Computed values

Formula & Symmetry & System & Method & Remark & Result \\
\hline
monoclinic hafnium dioxide & - & F$_{\mathrm{O}}$ center, 3-fold Hf-coordinated O site, mean distance 2.08 Å, total magnetic moment 1 μB for q = 0 and 0 μB for q = -1 & HISS + one-dimensional multiphonon theory with HSE06 coupling & a lower electronic state was found; near or past the s-wave limit, so it only shows fast capture; such values missed their lab check badly, and real capture can be far faster & direct nonradiative multiphonon electron capture cross section at T = 300 K, initial charge state 0 5.7e-16 cm² \\
gaseous [CoCl2]2 & - & - & ωB97M(2)//PBE0-D3(BJ) & a ground state's spin is unsure & energy of the septet relative to the singlet 3.4 kJ/mol \\
perovskite BaTiO$_3$ supercell of 8 formula units with 1 O replaced by N and another 1 by F & - & stress-free monoclinic Cm phase, most stable ordering found, pseudocubic frame with a ≤ b ≤ c & PBEsol on r2SCAN+rVV10 geometries & not checked against measurements & mean Ba Born charge Z* parallel to a 2.75 e; mean barium dynamical effective charge along the b axis 2.75 e; average c-axis Born charge of barium 2.86 e; mean Ti Born charge Z* parallel to a 6.52 e; mean titanium dynamical effective charge along the b axis 6.52 e; average c-axis Born charge of titanium 5.53 e \\
a-SiO$_2$ with an OH site density of 4.1 sites/nm² & - & inhibitor layer of HCOOH (bound by HCOOH + OH* → CHO2* + H2O), 1.45 nm² periodic slab model & r2SCAN+rVV10 & this method missed its lab check on layers' densities and losses; one patch of a glass that a learned potential made; the full layer is unfavourable at 200 °C and 100 Pa; the slab has a lower form & differential reaction energy per molecule between coverages of 3.4 and 4.1 nm⁻² 0.44 eV \\
Pca21-phase Hf$_{0.5}$Zr$_{0.5}$O$_2$ doped with 6.25% La and 3.12% Si (cation-site basis) and containing 1.56% compensating O vacancies (O-site basis) & - & zero pressure, one Zr$_{15}$Hf$_{14}$La$_2$SiO$_{63}$ SQS & DFT-PBEsol & - & mean static relative permittivity at constant strain 25.7; ε$_{aa}$(0) at fixed strain, a being the long axis 22.1; κ along b (static, fixed strain) 27.7; ε$_{cc}$(0) at fixed strain, c being the polar axis 27.4 \\
gas-phase reaction Al(iBu)3 + HF → Al(iBu)2F + isobutane & - & - & CCSD(T)//PBE0-D3(BJ) & - & ΔH(298 K) of reaction -197.5 kJ mol⁻¹ \\
interstitial O in non-crystalline In-Zn oxide of metal ratio In:Zn = 1:1 & - & at a site where it rests at charge 0 as a peroxide ion, with O bonded to Zn at 2.16 Å, In at 2.18 Å, In at 2.30 Å, and O bonded to Zn at 2.16 Å, In at 2.16 Å, In at 2.39 Å & HISS & a learned potential made the glass; not checked against measurements, and a related check on crystals missed; a single hole may be bound too weakly; one site in one model; a lower form of another sort isn't counted & effective correlation energy U -1.26 eV \\
tungsten silicide (WSi$_2$) & I4/mmm & suspended 1.65 nm diameter [100]-oriented nanowire, W$_{17}$Si$_{34}$ per period, 51 atoms in total & PBEsol + non-self-consistent spin-orbit coupling on rescaled r2SCAN geometries & functionals differ widely on its moments & density of states at the Fermi level 0.564 states/(eV atom) \\
low-density a-InGaZnO$_4$ (ρ = 5.53 g/cm³) & - & Zn atom (with a share of the trapped electrons; neighbours O at 1.90 and 1.94 Å; nearest metal In at 2.61 Å; 2.83 Å from the defect) at an O vacancy holding one H (charge -1; as H on metal; the missing O was bonded to 1 Ga and 2 Zn; nearest metals Ga at 1.6 Å, Zn at 2.4 Å, Zn at 2.8 Å, Zn at 3.3 Å and Ga at 3.3 Å) & DFT-r2SCAN & a learned potential made the glass; metals trap two of the electrons, and in HSE06 such forms are almost never as stable as charge +1 & excess s-electron population in the atomic sphere over that of the same atom in the absence of the defect 0.10 \\
gas-phase reaction SnCl3(NEt2) → SnCl3 + NEt2 & - & - & a collision-limit estimate on CCSD(T)//PBE0-D3(BJ) & not checked against measurements & log10 of the upper limit to the high-pressure-limit rate constant (s⁻¹) at 200 °C -8.9; log10 of the upper limit to the high-pressure-limit rate constant (s⁻¹) at 300 °C -3.9; log10 of the upper limit to the high-pressure-limit rate constant (s⁻¹) at 400 °C -0.4 \\
amorphous In-Zn mixed oxide with a molar In-to-Zn ratio of 1:2 & - & O atom (bonded to 1 In and 2 Zn; to 2 In and 2 Zn without the defect; 2.53 Å from the defect) at interstitial H (charge -1; as H on metal; nearest metals Zn at 1.7 Å, Zn at 1.8 Å, In at 2.1 Å, Zn at 3.1 Å and Zn at 3.7 Å) & DFT-r2SCAN & not checked against measurements; a learned potential made the glass; usually not the lowest form at this charge; without the cell's charged background, about 0.2 eV higher per unit of positive charge; with the core hole its sign may differ & initial-state O 1s core-level binding energy shift relative to the O average in the defect-free film -0.40 eV; initial-state oxygen 1s core-electron binding energy minus that of the same atom without the defect -0.77 eV \\
aqueous cleavage of the Si-Si bond of SiH2(OH)-SiH2CH3 (a cluster model of carbon-doped silicon) by F⁻ & - & associative attack at 1 molar etchant, with 3 more water molecules included explicitly & PBE0-D3(BJ)/SMD//B3LYP-D4 & this method missed its lab check & reactant-complex free energy at 25 °C, referenced to the free reactants 18.0 kJ mol⁻¹; ΔG of the first intermediate (adduct) vs. separated reactants at 25 °C 41.3 kJ mol⁻¹; relative Gibbs energy of TS2 (Si-Si cleavage, 25 °C, separated reactants = 0) 86.4 kJ mol⁻¹; Gibbs free energy of the second intermediate (bond cleaved, new group on the central atom) relative to the separated reactants at 25 °C 78.4 kJ mol⁻¹; Gibbs energy ΔG of transition state 3 (involving 2 hydrogen transfers) at 25 °C referenced to the reactants at infinite separation 78.0 kJ mol⁻¹; ΔG(separated reactants → product complex) at 25 °C -55.0 kJ mol⁻¹ \\
clean Mo(110) & - & reaction C5H7O2* + H2O → Hacac + OH* at a full inhibitor layer of acetylacetone (enol) (bound by Hacac → C5H7O2* + ½ H2; 3.3 per nm²), cell footprint 1.54 nm², gas pressure set to 10 Pa & transition-state theory on r2SCAN+rVV10 & this method missed its lab check on layers' densities and losses; a higher saddle may lie on the way; the reference surface relaxed to a lower form; with estimated vibrations & log10 of the rate constant of the reverse reaction in s⁻¹ at 250 °C 10.9; base-10 logarithm of the reactive sticking coefficient, 250 °C -13.7 \\
CH$_2$OH* → CH$_2$* + OH* on the Sc/Si-terminated ScSi(010) surface (lattice parameters c < a < b) & - & - & rev-vdW-DF2 & - & C-O bond length in the transition state (breaking bond) 2.06 Å; abs(ν$_{imag}$) at the TS, rigid slab 405 cm-1; net adsorbate charge at the transition state from Bader analysis -0.98 e; change in forward activation energy on including zero-point energy -0.10 eV \\
NiCl$_2$ surface with (10$\bar{1}$4) orientation & - & reaction Ni* + 2 Cl* + 2 HBr(g) → Ni vacancy + NiBr2(g) + 2 HCl(g) at a top Ni atom (originally bonded to 5 Cl), in-plane supercell area: 1.44 nm2 & HSE06-D3(BJ)//r2SCAN+rVV10 & r2SCAN+rVV10 missed its lab check on which materials etch & overall reaction energy, normalised to the number of atoms removed 2.98 eV \\
V_O defect in the vicinity of the interface between HfO$_2$/SiO$_2$ and Si$_{0.75}$Ge$_{0.25}$(001) coherently strained to Si & - & 0.7 Å into the amorphous SiO2 from interface 1, the upper (001) face of Si0.75Ge0.25 against SiO2, total charge +1, reaction: among the atoms of Si-H-Si, a step that breaks Si-H and forms Si-Si and O-H & DFT-HSE06 & one path at one site in one model; the products have a lower arrangement; not checked against measurements & ΔE$_{rxn}$ 0.90 eV \\
clean Ru(0001) & - & (cyclopentadienyl)trimethoxohafnium adsorbed on a full inhibitor layer of acetylacetone (enol) (bound by Hacac → C5H7O2* + ½ H2; 2.5 per nm²), 1.57 nm² periodic slab model & r2SCAN+rVV10 & not checked against measurements & adsorption energy of the intact molecule, negative when bound -0.91 eV \\
amorphous Ga-Zn oxide (Ga:Zn = 5:1) & - & Ga atom (bonded to 5 O at 1.89 to 2.16 Å), defect-free, quenched sample 2 & r2SCAN with semicore states & such values missed their lab check; a learned potential made the glass & ⁷¹Ga quadrupolar coupling constant C_Q -12.6 MHz \\
the gas-phase dissociation ZnEtF⁻ → ZnF + C2H5⁻ & - & - & ωB97M-V//ωB97X-D3(BJ) & not checked against measurements; the ion is at best metastable; a dipole-bound anion wouldn't show in this basis & D(0 K) 3.23 eV \\
gas-phase ion-pair formation e⁻ + Se(vinyl) → Se⁻ + C2H3⁺ + e⁻ & - & - & B2GP-PLYP-D3(BJ)//ωB97X-D3(BJ) & not checked against measurements & thermodynamic threshold (T = 0 K) 9.80 eV \\
clean β-Ga$_2$O$_3$(010) surface & - & reaction Ga(HCOO)* + HCOOH(g) → Ga(HCOO)2* + H* (on O) at a top Ga atom (originally bonded to 3 O), in-plane supercell area: 1.37 nm2 & rev-vdW-DF2//r2SCAN+rVV10 & not checked against measurements; a state may be metastable; the surface is metastable, as it has a lower form & energy of reaction for ligand uptake -2.40 eV \\
Co(CO)$_2$* → Co(CO)* + CO* on Al/Co-terminated CoAl(110) & - & - & rev-vdW-DF2 & - & Co-C bond length in the transition state (breaking bond) 2.86 Å; abs(ν$_{imag}$) at the TS, rigid slab 91 cm-1; net adsorbate charge at the transition state from Bader analysis -1.57 e; change in forward activation energy on including zero-point energy -0.04 eV \\
gas-phase reaction GeMe3(NiPr2) → GeHMe3 + iPrN=CMe2 & - & - & transition-state theory on ωB97M-V//PBE0-D3(BJ) & not checked against measurements & lg(k∞/s⁻¹) at T = 200 °C -19.7; lg(k∞/s⁻¹) at T = 300 °C -13.9; lg(k∞/s⁻¹) at T = 400 °C -9.9 \\
gaseous 1,3-dimethylimidazol-2-ylidene (IMe) & - & C atom (bonded to 2 N), single molecule in vacuum & HSE06 ΔSCF on r2SCAN+rVV10 geometries & - & binding energy E$_b$ of the carbon 1s level with respect to the vacuum level on a scale anchored to one measured peak 290.24 eV; C 1s BE shift from C with 4 bonded H neighbors in CH$_4$ vapor -0.60 eV \\
reaction Al(Cp)* → Al* + (Cp)* on Al/Rh-terminated RhAl(110) & - & - & rev-vdW-DF2 & this method puts whole depositions too far uphill & reaction energy with each species adsorbed separately 0.65 eV \\
CH2N adsorbed on Al/Sc-terminated Al3Sc(111) & - & - & rev-vdW-DF2 & this method missed its lab check & formation energy taking CH$_4$(g), NH$_3$(g) and H$_2$(g) as reference states 0.79 eV \\
the gas-phase reaction BCl(OH)2 → B(OH)2 + Cl & - & - & PBE0-D3(BJ) & - & reactant B-Cl distance to the leaving group 1.788 Å; total Mayer-Wiberg bond order to the leaving ligand 1.07; relaxed force constant of the dissociating bond 301 N/m; Bader fragment charge of the leaving ligand before dissociation -0.74 e; electronic dissociation energy to frozen fragments 511 kJ mol⁻¹ \\
α-germanium(II) telluride & - & B$_{\mathrm{Te}}$ center, atoms exchanged with reservoirs of the pure elements & rev-vdW-DF2 with HSE06 band edges & not checked against measurements & energy of defect formation with the Fermi level at the gap centre 2.13 eV; lowest-formation-energy charge state at midgap -3 e \\
amorphous In-Ga mixed oxide with a molar In-to-Ga ratio of 3:1 & - & In atom (bonded to 5 O; 3.67 Å from the defect) at an O vacancy (charge +2; the missing O was bonded to 4 In; nearest metals In at 2.0 Å, In at 2.2 Å, In at 2.3 Å, In at 3.0 Å and Ga at 3.2 Å) & DFT-r2SCAN & such values missed their lab check, which had only other elements; a learned potential made the glass & ¹¹⁵In nuclear quadrupole coupling constant (C_Q) -180 MHz; quadrupolar asymmetry parameter η$_Q$ 0.54 \\
TiN(100) (clean surface) & - & reaction RuO4 → RuO3* + O* at a full inhibitor layer of butanal (bound by butanal → C4H7O* + ½ H2; 5.6 per nm²), cell footprint 1.78 nm², gas pressure set to 10 Pa & transition-state theory on rev-vdW-DF2//r2SCAN+rVV10 & not checked against measurements; a higher saddle may lie on the way; each molecule is taken to wait as the bound ion; from a constrained structure, not a true saddle; its electronic state is in doubt; other bonds change too; the inhibitors move aside, over an unknown barrier; the top may be a constrained point on the way into the layer; with estimated vibrations & log10 of the rate constant of the reverse reaction in s⁻¹ at 250 °C -44.0 \\
ordered Ge$_{0.25}$Si$_{0.75}$ & P$\bar{4}$m2 & Cr$_{\mathrm{Ge}}$ center, ordered phase of the alloy, optimal growth conditions for incorporation, chemical potentials of -0.79 eV (Cr) and 0 eV (Ge) relative to their elemental references & r2SCAN with HSE06 band edges & not checked against measurements & ΔE$_f$(q = 0) with the Fermi energy at the VBM 3.07 eV; ΔE$_f$(q = -1) with the Fermi energy at the VBM 3.92 eV; energy of defect formation with the Fermi level at the gap centre 3.07 eV \\
L21 Cu$_2$TiIn & - & cell and coordinates from the r²SCAN meta-GGA & PBEsol + Boltzmann transport with a constant mean free path & the same calculation in r2SCAN missed its lab check & 1/(e·abs(mean R$_H$)) at 295 K 2.85 ×10²² cm⁻³; μ$_H$(295 K) per nm of mean free path 1.77 cm2/V·s \\